AlNaP2S6 in #163 by r²SCAN+rVV10 => volume 20.8 Å³ per atom